{"formula": "low-density a-InGaZnO4 (ρ = 5.53 g/cm³)", "case": "Zn atom (bonded to 5 O; to 4 O without the defect; 2.61 Å from the defect) at interstitial H (charge +1; as a hydroxyl; nearest metals Zn at 2.6 Å, In at 2.7 Å, In at 2.8 Å, Ga at 3.2 Å and Ga at 3.2 Å)", "xc": "DFT (r2SCAN)", "remark": "such values missed their lab check; a learned potential made the glass; includes a lasting rearrangement of the glass", "zinc-67 quadrupolar coupling C_Q [MHz]": -21.6, "asymmetry parameter of the nuclear quadrupole interaction": 0.23}